Calculated properties

* α-cristobalite SiO2(101) with 4.9 single silanols per nm², band of the symmetric Mo-Cl stretch of Cl bonded to Mo (one mode per cell) at the reacting site before the step O-MoCl4* + BEt3 → O-MoEtCl3* + BEt2Cl (earlier: MoCl5 binds at O-H and loses Cl as HCl), 1.6 nm² cell: rev-vdW-DF2 mean bond length ⟨r⟩ of the stretching bonds 2.262 Å